Simulation summary

When Sc$_{5}$In$_{4}$Tl (space group P4/mmm, no. 123) is calculated with OFR2, the calculated band gap is 0.00 eV.